Relaxed structures from a DFT study of these cases:
- the reaction Ni(PEt3)* + PEt3(g) → Ni(PEt3)2* at the added Ni atom (originally bonded to 4 Cl) on NiCl2(10-14) with one added NiCl2 unit
- the reaction Ni(PEt3)2* + 2 Cl* → NiCl2(PEt3)2(g) at the added Ni atom (originally bonded to 4 Cl) on NiCl2(10-14) with one added NiCl2 unit
- the reaction Ni* + 2 Cl* → NiCl2(g) at the added Ni atom (originally bonded to 4 Cl) on NiCl2(10-14) with one added NiCl2 unit
- the reaction Ni* + 2 Cl* + 2 PEt3(g) → NiCl2(PEt3)2(g) at the added Ni atom (originally bonded to 4 Cl) on NiCl2(10-14) with one added NiCl2 unit
- the etch reaction NiCl2(s) + 2 PEt3(g) → NiCl2(PEt3)2(g) of bulk NiCl2 (R-3m)
- the added Ni atom (originally bonded to 4 Cl) carrying 1 PEt3 on NiCl2(10-14) with one added NiCl2 unit
- the added Ni atom (originally bonded to 4 Cl) carrying 2 PEt3 on NiCl2(10-14) with one added NiCl2 unit

They can include metastable forms and reference structures, such as a clean host or a free molecule. Learned potentials proposed many of the starting structures, and made any amorphous part.

A slab (C12Cl50H30Ni25P2, net moment 50 μB), relaxed in r2SCAN+rVV10 with the first 18 atoms held:
119
Lattice="12.4831 0 0 -4.6805 11.5724 0 0 0 30" pbc="T T F"
Cl 9.55 1.821 6
Cl 6.689 3.749 6
Cl 3.828 5.678 6
Cl 0.968 7.607 6
Cl -1.893 9.536 6
Cl 7.73 11.464 6
Cl 4.924 1.132 6.312
Cl 2.064 3.06 6.312
Cl -0.797 4.989 6.312
Cl 8.825 6.918 6.312
Cl 5.965 8.847 6.312
Cl 3.104 10.775 6.312
Ni 7.295 1.563 6.384
Ni 4.435 3.492 6.384
Ni 1.574 5.42 6.384
Ni -1.287 7.349 6.384
Ni 8.336 9.278 6.384
Ni 5.475 11.207 6.384
Cl 2.524 0.64 8.739
Ni 4.872 1.051 8.71
Cl 7.228 1.463 8.703
Ni 2 2.972 8.711
Cl 4.365 3.387 8.701
Ni -0.867 4.898 8.732
Cl 1.496 5.312 8.7
Ni 8.765 6.82 8.734
Cl -1.361 7.239 8.704
Cl 3.55 8.366 8.744
Ni 5.906 8.754 8.715
Cl 8.263 9.165 8.701
Cl 0.696 10.289 8.738
Ni 3.049 10.697 8.711
Cl 5.404 11.102 8.702
Cl -0.356 2.573 8.758
Cl 9.271 4.498 8.802
Cl 6.418 6.421 8.767
Cl 0.143 0.154 11.131
Ni 2.483 0.581 11.118
Cl 4.831 0.974 11.1
Ni -0.391 2.503 11.147
Cl 1.97 2.902 11.089
Cl -0.887 4.838 11.125
Cl 3.987 5.979 11.139
Cl 8.719 6.779 11.129
Ni 3.508 8.306 11.127
Cl 5.852 8.699 11.098
Ni 0.651 10.224 11.113
Cl 2.994 10.628 11.103
Ni 9.231 4.439 11.224
Ni 6.366 6.363 11.161
Cl 1.142 7.884 11.163
Cl -1.703 9.801 11.166
Cl 9.741 2.118 11.289
Cl 6.885 4.043 11.298
Ni 0.06 0.037 13.436
Ni 3.907 5.85 13.443
Cl 2.446 0.486 13.542
Cl -0.332 2.394 13.527
Cl 6.239 6.371 13.548
Ni 1.08 7.783 13.474
Ni -1.768 9.716 13.48
Cl 0.604 10.152 13.533
Cl 9.214 4.419 13.613
Cl 3.424 8.229 13.562
Ni 9.785 2.021 13.715
Cl 4.453 3.65 13.69
Ni 6.779 4.029 13.732
Cl 5.617 11.287 13.688
Cl 1.658 5.605 13.896
Cl -1.159 7.545 13.946
Cl 8.481 9.44 13.916
Cl 7.445 1.767 13.973
H 5.194 0.919 15.326
H 2.96 10.926 15.268
Cl 10.111 2.018 16.069
Cl 6.632 4.269 16.098
H 9.69 5.258 16.237
C 2.814 10.722 16.331
H -1.508 11.42 16.304
C 5.094 0.812 16.409
H 4.471 9.358 16.433
H 2.044 9.947 16.404
H -0.169 10.28 16.371
Ni 7.999 2.563 16.623
H 4.699 1.77 16.759
C -0.53 11.236 16.755
H 4.897 11.005 16.866
H -1.563 6.237 17.019
C 4.119 10.247 16.959
P 6.802 0.679 17.064
C 9.994 5.686 17.192
H 9.227 6.402 17.493
H -0.682 11.129 17.831
H -1.509 3.899 17.897
H 3.997 9.987 18.013
C 10.213 4.601 18.243
H 7.182 5.419 18.509
P 8.714 3.603 18.588
C 6.564 0.237 18.83
H 9.8 0.802 18.835
H 1.45 10.805 18.876
H 4.665 1.224 19.223
H 11.144 1.861 19.212
H -1.922 5.023 19.192
H 7.557 0.17 19.281
C 7.549 4.81 19.338
H 6.065 2.257 19.443
C 5.695 1.24 19.581
C 10.215 1.449 19.608
H 6.684 4.241 19.69
C 9.236 2.552 20.001
H 8.911 6.328 20.094
H 8.326 2.126 20.434
H 10.465 0.833 20.474
C 8.104 5.689 20.454
H 5.682 1.026 20.651
H 9.677 3.2 20.765
H 7.32 6.342 20.841
H 8.485 5.103 21.292

A slab (C12Cl50H30Ni25P2, net moment 50 μB), relaxed in r2SCAN+rVV10 with the first 18 atoms held:
119
Lattice="12.4831 0 0 -4.6805 11.5724 0 0 0 30" pbc="T T F"
Cl 9.55 1.821 6
Cl 6.689 3.749 6
Cl 3.828 5.678 6
Cl 0.968 7.607 6
Cl -1.893 9.536 6
Cl 7.73 11.464 6
Cl 4.924 1.132 6.312
Cl 2.064 3.06 6.312
Cl -0.797 4.989 6.312
Cl 8.825 6.918 6.312
Cl 5.965 8.847 6.312
Cl 3.104 10.775 6.312
Ni 7.295 1.563 6.384
Ni 4.435 3.492 6.384
Ni 1.574 5.42 6.384
Ni -1.287 7.349 6.384
Ni 8.336 9.278 6.384
Ni 5.475 11.207 6.384
Cl 2.523 0.642 8.744
Ni 4.872 1.053 8.711
Cl 7.229 1.464 8.704
Ni 2.001 2.973 8.714
Cl 4.364 3.388 8.702
Ni -0.866 4.897 8.732
Cl 1.496 5.312 8.7
Ni 8.766 6.82 8.734
Cl -1.361 7.238 8.702
Cl 3.55 8.367 8.744
Ni 5.907 8.756 8.715
Cl 8.266 9.165 8.699
Cl 0.696 10.29 8.738
Ni 3.05 10.698 8.711
Cl 5.405 11.102 8.701
Cl -0.354 2.573 8.763
Cl 9.273 4.497 8.801
Cl 6.42 6.424 8.766
Cl 0.14 0.157 11.134
Ni 2.481 0.578 11.122
Cl 4.829 0.971 11.104
Cl 1.972 2.902 11.095
Cl -0.884 4.84 11.125
Cl 3.996 5.979 11.142
Cl 8.723 6.783 11.126
Ni 3.509 8.306 11.125
Cl 5.853 8.706 11.095
Ni 0.648 10.218 11.109
Cl 2.991 10.628 11.104
Ni -0.389 2.505 11.153
Ni 9.236 4.443 11.222
Ni 6.372 6.37 11.16
Cl 1.144 7.878 11.154
Cl -1.707 9.797 11.154
Cl 9.742 2.121 11.298
Cl 6.892 4.05 11.309
Ni 0.056 0.033 13.438
Ni 3.918 5.863 13.447
Cl 2.444 0.466 13.549
Cl -0.326 2.395 13.534
Cl 6.252 6.397 13.547
Ni 1.073 7.767 13.465
Ni -1.783 9.691 13.464
Cl 0.59 10.126 13.526
Cl 9.235 4.432 13.606
Cl 3.419 8.23 13.557
Ni 9.789 2.034 13.728
Cl 4.484 3.673 13.717
Cl 5.61 11.3 13.694
Ni 6.805 4.072 13.75
Cl 1.668 5.597 13.892
Cl -1.17 7.518 13.915
Cl 8.463 9.427 13.899
Cl 7.442 1.809 14.021
H 2.957 10.994 15.242
H 5.215 0.707 15.297
H 3.257 1.841 16.124
Cl 10.106 2.032 16.08
Cl 6.727 4.364 16.125
H 9.701 5.207 16.178
H 2.043 9.969 16.339
C 2.807 10.756 16.297
C 5.052 0.69 16.378
H 4.482 9.412 16.363
Ni 7.975 2.546 16.634
H 4.632 2.807 16.62
H -0.087 11.292 16.607
C 4.138 1.848 16.768
C 4.113 10.276 16.918
H 4.882 11.047 16.857
H -2.056 6.56 17.03
P 6.746 0.667 17.086
C 10.161 5.506 17.118
H -1.399 4.936 17.231
H 3.801 1.786 17.801
H 3.989 9.979 17.962
H 8.279 5.854 18.12
C 9.209 5.304 18.293
H 11.015 2.961 18.615
P 8.722 3.561 18.593
C 6.559 0.082 18.827
H 1.746 10.569 18.776
H 9.832 0.776 18.913
H 9.651 5.682 19.221
H 7.522 0.25 19.316
H 4.457 0.333 19.297
C 10.228 2.856 19.364
H 6.573 4.025 19.497
C 5.425 0.699 19.638
H 5.407 1.787 19.567
C 10.092 1.395 19.773
C 7.504 3.683 19.96
H 11.033 1.02 20.178
H 10.508 3.483 20.217
H 7.318 2.659 20.297
H 9.327 1.258 20.541
H 5.526 0.433 20.693
H 7.977 5.615 20.843
C 7.879 4.571 21.142
H 8.821 4.262 21.598
H 7.109 4.52 21.915

A slab (C12Cl50H30Ni25P2, net moment 50 μB), relaxed in r2SCAN+rVV10 with the first 18 atoms held:
119
Lattice="12.4831 0 0 -4.6805 11.5724 0 0 0 30" pbc="T T F"
Cl 9.55 1.821 6
Cl 6.689 3.749 6
Cl 3.828 5.678 6
Cl 0.968 7.607 6
Cl -1.893 9.536 6
Cl 7.73 11.464 6
Cl 4.924 1.132 6.312
Cl 2.064 3.06 6.312
Cl -0.797 4.989 6.312
Cl 8.825 6.918 6.312
Cl 5.965 8.847 6.312
Cl 3.104 10.775 6.312
Ni 7.295 1.563 6.384
Ni 4.435 3.492 6.384
Ni 1.574 5.42 6.384
Ni -1.287 7.349 6.384
Ni 8.336 9.278 6.384
Ni 5.475 11.207 6.384
Cl 2.525 0.644 8.737
Ni 4.873 1.054 8.711
Cl 7.228 1.465 8.703
Ni 1.998 2.972 8.711
Cl 4.365 3.389 8.701
Ni -0.868 4.896 8.734
Cl 1.494 5.311 8.7
Ni 8.765 6.817 8.735
Cl -1.362 7.236 8.704
Cl 3.552 8.367 8.739
Ni 5.907 8.752 8.713
Cl 8.263 9.162 8.7
Cl 0.699 10.291 8.739
Ni 3.05 10.699 8.711
Cl 5.404 11.102 8.702
Cl -0.36 2.573 8.758
Cl 9.272 4.494 8.807
Cl 6.421 6.418 8.761
Cl 0.145 0.15 11.116
Ni 2.482 0.58 11.118
Cl 4.828 0.976 11.102
Ni -0.395 2.496 11.149
Cl 1.964 2.901 11.088
Cl -0.89 4.833 11.132
Cl 3.99 5.979 11.124
Cl 8.718 6.773 11.134
Ni 3.51 8.308 11.119
Cl 5.854 8.695 11.093
Cl -1.698 9.803 11.149
Ni 0.653 10.227 11.114
Cl 2.993 10.63 11.103
Ni 9.235 4.434 11.234
Ni 6.368 6.358 11.152
Cl 1.146 7.886 11.154
Cl 9.738 2.114 11.294
Cl 6.896 4.036 11.293
Ni 0.052 0.018 13.42
Ni 3.899 5.85 13.427
Cl 2.432 0.469 13.544
Cl -0.339 2.374 13.529
Cl 6.237 6.355 13.538
Ni 1.075 7.784 13.464
Cl 3.425 8.226 13.548
Ni -1.78 9.707 13.459
Cl 0.594 10.141 13.545
Cl 4.429 3.646 13.635
Cl 9.218 4.392 13.647
Cl 5.608 11.26 13.635
Ni 9.767 1.98 13.72
Ni 6.759 4.013 13.717
Cl 1.652 5.607 13.896
Cl -1.177 7.528 13.883
Cl 8.466 9.414 13.87
Cl 7.417 1.768 13.982
H 2.436 11.265 15.443
H 4.747 0.203 15.857
H 4.875 1.957 15.897
Cl 10.139 1.862 16.078
H -1.036 4.222 16.072
Cl 6.561 4.259 16.077
H -0.573 5.916 16.088
H 9.435 5.75 16.16
H 2.331 8.909 16.195
H 3.859 10.871 16.36
C 2.775 10.995 16.444
C 4.593 1.083 16.483
Ni 8.16 2.767 16.615
H 3.526 1.159 16.697
C -1.04 5.128 16.677
C 2.096 9.708 16.902
H 1.009 9.81 16.932
C 10.03 5.552 17.057
P 7.198 0.897 17.503
H -0.417 4.956 17.557
H -2.428 6.487 17.631
C 5.391 0.996 17.782
H 2.435 9.376 17.885
H 7.433 6.094 18.015
P 9.061 4.367 18.082
H 5.092 0.126 18.377
H 5.212 1.883 18.397
H -0.779 2.826 18.468
C 7.852 5.522 18.845
H 8.938 0.164 18.954
H 6.187 4.152 19.024
C 7.871 0.342 19.117
H 10.443 1.858 19.199
C 11.053 2.751 19.338
H 2.738 10.947 19.351
C 10.181 3.99 19.499
H 8.424 6.22 19.467
C 6.737 4.862 19.644
H -1.689 4.884 19.658
H 8.063 2.299 20.019
H 6.029 5.612 20.001
H -0.808 2.605 20.223
C 7.647 1.322 20.259
H 9.543 3.892 20.382
H 6.585 1.458 20.468
H 7.118 4.33 20.518
H 8.125 0.967 21.175

A slab (C12Cl50H30Ni25P2, net moment 48 μB), relaxed in r2SCAN+rVV10 with the first 18 atoms held:
119
Lattice="12.4831 0 0 -4.6805 11.5724 0 0 0 30" pbc="T T F"
Cl 9.55 1.821 6
Cl 6.689 3.749 6
Cl 3.828 5.678 6
Cl 0.968 7.607 6
Cl -1.893 9.536 6
Cl 7.73 11.464 6
Cl 4.924 1.132 6.312
Cl 2.064 3.06 6.312
Cl -0.797 4.989 6.312
Cl 8.825 6.918 6.312
Cl 5.965 8.847 6.312
Cl 3.104 10.775 6.312
Ni 7.295 1.563 6.384
Ni 4.435 3.492 6.384
Ni 1.574 5.42 6.384
Ni -1.287 7.349 6.384
Ni 8.336 9.278 6.384
Ni 5.475 11.207 6.384
Ni 4.858 1.041 8.714
Cl 7.221 1.456 8.7
Ni 1.992 2.963 8.73
Cl 4.352 3.381 8.7
Ni -0.86 4.887 8.73
Cl 1.496 5.305 8.703
Cl 6.411 6.435 8.74
Ni 8.767 6.823 8.714
Cl -1.358 7.232 8.7
Cl 3.556 8.359 8.743
Ni 5.909 8.764 8.713
Cl 8.265 9.169 8.7
Cl 0.701 10.284 8.741
Ni 3.049 10.692 8.712
Cl 5.406 11.102 8.702
Cl 2.508 0.64 8.756
Cl -0.352 2.563 8.778
Cl 9.276 4.493 8.754
Cl 4.822 0.971 11.097
Cl 1.957 2.898 11.125
Cl 6.843 4.046 11.126
Ni 9.222 4.424 11.147
Cl -0.909 4.83 11.125
Ni 6.37 6.374 11.124
Cl 8.715 6.761 11.099
Ni 3.516 8.3 11.122
Cl 5.857 8.693 11.104
Cl -1.674 9.792 11.135
Ni 0.663 10.225 11.123
Cl 3.005 10.617 11.102
Cl 0.135 0.167 11.243
Ni 2.465 0.567 11.151
Cl 9.728 2.113 11.241
Ni -0.406 2.483 11.189
Cl 4.005 5.96 11.159
Cl 1.162 7.876 11.165
Ni 6.756 3.905 13.427
Ni -1.762 9.669 13.438
Cl 9.091 4.39 13.545
Ni 3.944 5.852 13.465
Ni 1.094 7.784 13.474
Cl 2.482 0.444 13.551
Cl -0.449 2.419 13.577
Cl 6.286 6.283 13.562
Cl 3.459 8.213 13.561
Cl 0.616 10.121 13.558
Cl 5.563 11.334 13.634
Ni 0.096 0.027 13.686
Cl 7.279 1.698 13.653
Ni 9.602 2.017 13.683
Cl 8.48 9.322 13.659
Cl 4.503 3.664 13.879
Cl 1.693 5.592 13.864
Cl -1.14 7.493 13.916
H -1.237 4.421 15.34
H 6.335 9.342 15.329
H 3.495 10.71 15.263
H 1.631 3.103 15.385
Cl 9.369 2.27 16.125
H 5.018 8.531 16.139
Cl -4.279 11.506 16.123
H 0.072 5.216 16.17
C -0.807 4.587 16.329
C 5.887 9.172 16.309
C 3.479 10.785 16.353
Ni 11.122 1.096 16.478
C 1.595 2.98 16.471
H 1.61 9.741 16.525
H 7.748 0.198 16.573
H 1.996 1.986 16.671
H -2.144 6.214 16.719
H 7.256 7.575 16.73
H 3.001 8.687 16.75
H 3.442 4.036 16.755
P -0.185 2.956 16.91
P 5.24 10.799 16.873
H 2.031 5.056 16.998
C 2.611 9.686 16.957
C 2.429 4.053 17.162
C -1.812 5.304 17.224
C 6.885 8.474 17.227
H 9.792 4.691 17.419
H 7.745 9.108 17.44
H 2.508 9.789 18.039
H 2.498 3.886 18.238
H -1.373 5.595 18.18
H 6.432 8.172 18.172
C -0.205 3.074 18.743
C 5.165 10.651 18.703
H 8.14 0.389 19.039
H -1.253 3.182 19.037
H 0.302 3.998 19.038
H 4.647 9.72 18.958
H -0.083 0.942 19.125
H 9.695 1.204 19.115
H 1.476 1.752 19.149
H 6.195 10.542 19.053
C 9.175 0.277 19.366
C 0.425 1.862 19.421
H 9.175 0.169 20.452
H 0.366 1.952 20.507

A slab (C12Cl50H30Ni25P2, net moment 48 μB), relaxed in r2SCAN+rVV10 with the first 18 atoms held:
119
Lattice="12.4831 0 0 -4.6805 11.5724 0 0 0 30" pbc="T T F"
Cl 9.55 1.821 6
Cl 6.689 3.749 6
Cl 3.828 5.678 6
Cl 0.968 7.607 6
Cl -1.893 9.536 6
Cl 7.73 11.464 6
Cl 4.924 1.132 6.312
Cl 2.064 3.06 6.312
Cl -0.797 4.989 6.312
Cl 8.825 6.918 6.312
Cl 5.965 8.847 6.312
Cl 3.104 10.775 6.312
Ni 7.295 1.563 6.384
Ni 4.435 3.492 6.384
Ni 1.574 5.42 6.384
Ni -1.287 7.349 6.384
Ni 8.336 9.278 6.384
Ni 5.475 11.207 6.384
Ni 4.855 1.042 8.712
Cl 7.219 1.457 8.701
Ni 1.991 2.964 8.733
Cl 4.353 3.379 8.701
Ni -0.857 4.887 8.734
Cl 1.498 5.305 8.705
Cl 6.417 6.436 8.735
Ni 8.77 6.824 8.715
Cl -1.358 7.232 8.701
Cl 3.558 8.361 8.731
Ni 5.911 8.767 8.709
Cl 8.266 9.171 8.701
Cl 0.698 10.285 8.731
Ni 3.049 10.694 8.708
Cl 5.406 11.105 8.703
Cl 2.503 0.641 8.758
Cl -0.353 2.564 8.795
Cl 9.281 4.493 8.763
Cl 4.813 0.963 11.096
Cl 1.959 2.896 11.133
Cl 6.852 4.048 11.118
Cl -0.905 4.833 11.136
Cl 4.008 5.955 11.131
Ni 6.371 6.374 11.117
Cl 8.716 6.761 11.102
Cl 1.156 7.872 11.138
Ni 3.513 8.295 11.105
Cl 5.856 8.691 11.098
Cl -1.683 9.784 11.123
Ni 0.655 10.218 11.111
Cl 2.997 10.614 11.095
Ni 2.457 0.561 11.152
Ni -0.406 2.483 11.212
Ni 9.228 4.425 11.159
Cl 0.13 0.166 11.256
Cl 9.73 2.117 11.259
Ni 6.756 3.903 13.417
Ni 3.94 5.843 13.436
Ni 1.087 7.776 13.446
Ni -1.776 9.654 13.427
Cl 3.453 8.202 13.531
Cl 0.605 10.11 13.539
Cl 2.475 0.419 13.553
Cl 7.266 1.695 13.639
Cl -0.455 2.408 13.614
Cl 9.093 4.382 13.566
Cl 6.281 6.28 13.553
Cl 5.548 11.326 13.632
Ni 0.076 0.017 13.699
Ni 9.591 2.009 13.697
Cl 8.47 9.31 13.674
Cl 4.503 3.656 13.822
Cl 1.684 5.589 13.828
Cl -1.15 7.477 13.874
H 3.443 10.638 15.131
H 6.275 9.284 15.311
H 1.952 2.304 15.549
H -0.2 4.347 15.454
H 2.2 3.975 16.031
H 4.977 8.432 16.114
Cl -4.35 11.508 16.142
Cl 9.279 2.227 16.176
C 3.382 10.692 16.22
H -1.714 4.576 16.289
C 5.82 9.107 16.286
H 1.51 9.641 16.31
H 7.632 0.098 16.442
C 2.254 2.943 16.377
C -0.64 4.455 16.447
H -0.198 6.552 16.535
H 2.897 8.582 16.536
Ni 11.012 1.025 16.556
H 3.299 2.72 16.598
H 7.254 7.578 16.744
C 2.5 9.573 16.766
P 5.114 10.714 16.828
C -0.046 5.668 17.158
C 6.83 8.46 17.228
P -0.411 2.845 17.285
H 1.027 5.561 17.323
H 7.653 9.135 17.459
C 1.386 2.716 17.608
H 2.366 9.638 17.847
H 1.555 1.716 18.015
H -0.524 5.859 18.12
H 6.369 8.139 18.165
H 1.63 3.434 18.4
C 4.911 10.522 18.648
H 10.295 3.182 18.85
H 4.466 9.54 18.84
H 7.722 0.027 18.917
H 9.149 1.042 19.036
C -1.104 3.095 18.968
H 5.914 10.497 19.082
C 8.751 0.056 19.277
H -0.741 4.052 19.352
H 11.503 0.991 19.505
C -0.741 1.967 19.932
H 0.324 1.973 20.163
H 4.048 11.526 20.364
H 11.195 2.068 20.871

A slab (C12Cl50H30Ni25P2, net moment 48 μB), relaxed in r2SCAN+rVV10 with the first 18 atoms held:
119
Lattice="12.4831 0 0 -4.6805 11.5724 0 0 0 30" pbc="T T F"
Cl 9.55 1.821 6
Cl 6.689 3.749 6
Cl 3.828 5.678 6
Cl 0.968 7.607 6
Cl -1.893 9.536 6
Cl 7.73 11.464 6
Cl 4.924 1.132 6.312
Cl 2.064 3.06 6.312
Cl -0.797 4.989 6.312
Cl 8.825 6.918 6.312
Cl 5.965 8.847 6.312
Cl 3.104 10.775 6.312
Ni 7.295 1.563 6.384
Ni 4.435 3.492 6.384
Ni 1.574 5.42 6.384
Ni -1.287 7.349 6.384
Ni 8.336 9.278 6.384
Ni 5.475 11.207 6.384
Ni 4.86 1.043 8.713
Cl 7.223 1.459 8.702
Ni 1.992 2.967 8.729
Cl 4.355 3.383 8.702
Ni -0.86 4.888 8.731
Cl 1.497 5.309 8.704
Cl 6.413 6.435 8.742
Ni 8.767 6.824 8.715
Cl -1.358 7.233 8.701
Cl 3.558 8.361 8.744
Ni 5.911 8.766 8.712
Cl 8.267 9.17 8.702
Cl 0.704 10.286 8.737
Ni 3.051 10.695 8.711
Cl 5.407 11.105 8.704
Cl 2.509 0.643 8.755
Cl -0.353 2.565 8.779
Cl 9.276 4.493 8.761
Ni 2.464 0.567 11.145
Cl 4.821 0.97 11.097
Cl 1.957 2.903 11.125
Cl 6.845 4.047 11.139
Cl -0.908 4.833 11.128
Ni 6.372 6.375 11.126
Cl 8.714 6.762 11.1
Ni 3.518 8.3 11.121
Cl 5.858 8.694 11.102
Cl -1.669 9.786 11.125
Ni 0.663 10.222 11.119
Cl 3.001 10.618 11.102
Cl 0.138 0.168 11.239
Ni -0.407 2.483 11.189
Ni 9.223 4.426 11.157
Cl 4.009 5.958 11.161
Cl 1.166 7.873 11.159
Cl 9.726 2.115 11.256
Ni 6.763 3.915 13.442
Ni -1.766 9.656 13.425
Cl 2.484 0.432 13.544
Ni 3.95 5.86 13.469
Ni 1.091 7.783 13.467
Cl -0.451 2.415 13.579
Cl 9.103 4.396 13.559
Cl 6.292 6.289 13.562
Cl 3.461 8.215 13.556
Cl 8.478 9.308 13.64
Cl 0.612 10.116 13.553
Cl 5.56 11.333 13.635
Ni 0.088 0.014 13.68
Cl 7.28 1.708 13.679
Ni 9.608 2.023 13.699
Cl 4.509 3.678 13.905
Cl 1.696 5.597 13.863
Cl -1.148 7.48 13.89
H 3.504 10.673 15.201
H -0.54 4.589 15.323
H 1.681 2.451 15.367
H 6.321 9.322 15.376
Cl -4.294 11.465 16.1
Cl 9.388 2.276 16.163
H 1.922 3.956 16.212
H 4.986 8.52 16.171
C 5.85 9.167 16.348
C 3.451 10.789 16.285
C 1.669 2.903 16.36
C -0.704 4.527 16.401
H 1.571 9.758 16.416
H 7.722 0.214 16.455
Ni 11.125 1.073 16.491
H -1.785 4.528 16.545
H -0.421 6.64 16.644
H 3.693 2.346 16.785
H 7.228 7.593 16.831
H 2.945 8.712 16.754
P -0.087 2.877 16.913
C 2.551 9.72 16.897
P 5.191 10.802 16.87
H 1.024 5.715 17.029
C -0.065 5.719 17.108
C 2.711 2.237 17.25
C 6.828 8.492 17.304
H 2.516 1.172 17.37
H 7.672 9.141 17.54
H 2.396 9.872 17.967
H 2.759 2.698 18.239
H -0.33 5.755 18.166
H 6.348 8.195 18.238
C -0.066 3 18.75
C 5.024 10.668 18.697
H 7.962 0.377 18.935
H 4.502 9.733 18.925
H -1.039 3.425 19.018
H 0.69 3.737 19.038
H 9.492 1.224 19.08
H 6.033 10.568 19.107
H 11.865 0.956 19.203
H 1.114 1.235 19.246
C 8.981 0.288 19.314
C 0.149 1.679 19.483
H 8.929 0.189 20.4
H 0.099 1.829 20.563

A slab (C12Cl50H30Ni25P2, net moment 48 μB), relaxed in r2SCAN+rVV10 with the first 18 atoms held:
119
Lattice="12.4831 0 0 -4.6805 11.5724 0 0 0 30" pbc="T T F"
Cl 9.55 1.821 6
Cl 6.689 3.749 6
Cl 3.828 5.678 6
Cl 0.968 7.607 6
Cl -1.893 9.536 6
Cl 7.73 11.464 6
Cl 4.924 1.132 6.312
Cl 2.064 3.06 6.312
Cl -0.797 4.989 6.312
Cl 8.825 6.918 6.312
Cl 5.965 8.847 6.312
Cl 3.104 10.775 6.312
Ni 7.295 1.563 6.384
Ni 4.435 3.492 6.384
Ni 1.574 5.42 6.384
Ni -1.287 7.349 6.384
Ni 8.336 9.278 6.384
Ni 5.475 11.207 6.384
Ni 4.859 1.044 8.714
Cl 7.221 1.457 8.701
Ni 1.992 2.965 8.731
Cl 4.355 3.381 8.701
Ni -0.859 4.887 8.733
Cl 1.497 5.306 8.704
Cl 6.414 6.434 8.74
Ni 8.767 6.823 8.715
Cl -1.36 7.232 8.701
Cl 3.557 8.361 8.739
Ni 5.91 8.766 8.711
Cl 8.266 9.169 8.701
Cl 0.702 10.288 8.736
Ni 3.051 10.694 8.712
Cl 5.406 11.106 8.703
Cl 2.508 0.643 8.756
Cl -0.353 2.565 8.786
Cl 9.278 4.494 8.761
Ni 2.462 0.566 11.15
Cl 4.82 0.968 11.099
Cl 1.96 2.898 11.129
Cl 6.847 4.045 11.131
Cl -0.907 4.834 11.132
Cl 4.007 5.957 11.145
Ni 6.369 6.373 11.122
Cl 8.714 6.759 11.102
Cl 1.159 7.878 11.146
Ni 3.514 8.298 11.115
Cl 5.855 8.692 11.101
Cl -1.675 9.792 11.121
Ni 0.66 10.224 11.118
Cl 3.001 10.617 11.103
Cl 0.133 0.17 11.244
Ni -0.404 2.486 11.201
Ni 9.225 4.425 11.157
Cl 9.73 2.118 11.255
Ni 6.758 3.907 13.434
Ni 3.937 5.844 13.448
Ni -1.773 9.655 13.422
Ni 1.083 7.774 13.452
Cl 2.476 0.426 13.551
Cl -0.446 2.414 13.596
Cl 9.096 4.391 13.559
Cl 6.279 6.281 13.561
Cl 3.447 8.202 13.554
Cl 8.47 9.3 13.63
Cl 0.605 10.11 13.552
Cl 5.556 11.327 13.629
Ni 0.086 0.006 13.682
Cl 7.279 1.704 13.67
Ni 9.607 2.018 13.699
Cl 1.677 5.578 13.814
Cl 4.5 3.659 13.868
Cl -1.153 7.477 13.876
H 3.477 10.688 15.222
H 6.287 9.303 15.329
H 1.6 3.451 15.42
H -0.915 4.54 15.48
H 1.921 1.886 16.118
Cl 9.391 2.258 16.144
H 4.946 8.514 16.122
Cl -4.307 11.416 16.122
C 5.824 9.14 16.302
C 3.444 10.79 16.309
C 1.636 2.908 16.368
H 7.728 0.217 16.498
Ni 11.124 1.049 16.483
H 1.555 9.779 16.463
C -0.808 4.502 16.568
H 0.943 5.794 16.587
H 7.165 7.525 16.744
H 3.642 3.534 16.788
H -0.588 6.624 16.807
H 2.923 8.712 16.759
C 2.544 9.723 16.923
P 5.196 10.778 16.858
P -0.104 2.856 16.956
H 10.66 4.499 16.967
C -0.033 5.72 17.064
C 6.796 8.427 17.236
C 2.678 3.525 17.299
H 7.66 9.05 17.468
H 2.439 4.552 17.578
H 2.413 9.863 17.998
H 0.106 5.71 18.147
H 2.796 2.948 18.218
H 6.322 8.128 18.172
C 5.081 10.624 18.686
C -0.013 2.846 18.792
H 4.527 9.709 18.921
H 8.096 0.422 18.984
H 1.422 1.216 18.964
H -0.25 0.718 19.138
H 9.676 1.176 19.121
H -1.019 3.09 19.149
H 0.644 3.66 19.109
H 6.098 10.477 19.058
C 9.115 0.266 19.343
C 0.456 1.516 19.373
H 9.075 0.145 20.427
H 0.553 1.58 20.458
